Computed values

According to PBEsol, a (11-20)-oriented surface of hexagonal Ir3Co in P-6m2 (thickness t = 5.4 Å) has a surface energy of 3.35 J m-2.
According to PET-OMat-S (machine-learned potential), a (110)-oriented surface of tetragonal Fe2PtPd in P4/mmm (thickness t = 7.6 Å) has a surface energy of 2.02 J m-2.
According to r2SCAN, a (100)-oriented surface of tetragonal TaIrNiZn in I-4m2 (thickness t = 5.8 Å) has a surface energy of 2.59 J m-2.
According to r2SCAN, a (100)-oriented surface of tetragonal Ca2AsH in P4/nmm (thickness t = 6.5 Å) has a surface energy of 0.72 J m-2.
According to HSE06, a (11-20)-oriented surface of hexagonal Ca5Mg in P-6m2 (thickness t = 7.6 Å) (remark: doubtful: it includes the strain energy of another functional's geometry) has a surface energy of 0.47 J m-2.
According to HSE06, a (11-20)-oriented surface of trigonal InSnSb in P3m1 (thickness t = 6.4 Å) (remark: doubtful: it includes the strain energy of another functional's geometry) has a surface energy of 0.31 J m-2.
According to optB88-vdW, the (010) surface of Nb3WMo2 in Cm (8.0 Å film) (remark: doubtful: it includes the strain energy of another functional's geometry) has a surface energy of 3.23 J m-2.
According to SevenNet-0 (machine-learned potential), a (10-10)-oriented surface of trigonal Sr2CdO3 in P-3m1 (thickness t = 12.3 Å) has a surface energy of 1.05 J m-2.
According to r2SCAN, a (100)-oriented surface of tetragonal Ti3SnC in P4/mbm (thickness t = 11.8 Å) has a surface energy of 2.07 J m-2.
According to r2SCAN, a (100)-oriented surface of tetragonal Ti4N5 in I4/m (thickness t = 6.6 Å) has a surface energy of 1.66 J m-2.
At the rev-vdW-DF2 level, a (10-10)-oriented surface of trigonal LaAu2AgAl2 in P-3m1 (thickness t = 11.5 Å) (remark: doubtful: it includes the strain energy of another functional's geometry) shows a surface energy of 1.41 J m-2.
According to LDA, a (001)-oriented surface of orthorhombic NbW6Mo5 in Immm (thickness t = 13.4 Å) (remark: doubtful: it includes the strain energy of another functional's geometry) has a surface energy of 3.60 J m-2.
According to PBEsol, a (10-10)-oriented surface of hexagonal HfCoAl in P-62m (thickness t = 11.8 Å) has a surface energy of 2.43 J m-2.
At the PBEsol level, the (10-10) surface of Sc2Ni3Zn in P63/mmc (4.3 Å film) shows a surface energy of 1.84 J m-2.
According to PBEsol, a (100)-oriented surface of orthorhombic Ca2MgPt2 in Immm (thickness t = 4.3 Å) has a surface energy of 0.99 J m-2.
According to PBEsol, a (100)-oriented surface of monoclinic Sc2Mn2Ga2C in C2/m (thickness t = 13.0 Å) (remark: doubtful) has a surface energy of 2.23 J m-2.
According to SevenNet-0 (machine-learned potential), a (010)-oriented surface of orthorhombic La6PtZn5 in Cmmm (thickness t = 7.8 Å) has a surface energy of 0.57 J m-2.
At the r2SCAN level, a (110)-oriented surface of tetragonal LaRhGe in I4_1md (thickness t = 7.6 Å) shows a surface energy of 1.17 J m-2.
According to LDA, the (010) surface of Cu2SnS3 in Imm2 (5.7 Å film) (remark: doubtful: it includes the strain energy of another functional's geometry) has a surface energy of 0.49 J m-2.
At the r2SCAN+SOC level, a (010)-oriented surface of orthorhombic IrSi (thickness t = 9.7 Å) (remark: doubtful: it includes the strain energy of another functional's geometry) shows a surface energy of 2.03 J m-2.
According to MACE-MPA-0 (machine-learned potential), the (100) surface of BaIn2Ir4Sn4 in I-42m (10.6 Å film) has a surface energy of 1.15 J m-2.
At the SOGGA level, a (001)-oriented surface of monoclinic Ba3Au4Cu2 in C2/m (thickness t = 8.7 Å) (remark: doubtful: it includes the strain energy of another functional's geometry) shows a surface energy of 0.56 J m-2.
According to SevenNet-l3i5 (machine-learned potential), a (110)-oriented surface of tetragonal ZnAl in P4/mmm (thickness t = 6.0 Å) has a surface energy of 0.76 J m-2.
According to r2SCAN, a (101)-oriented surface of tetragonal Nb5Ir4Pd in P4/mmm (thickness t = 8.4 Å) has a surface energy of 2.75 J m-2.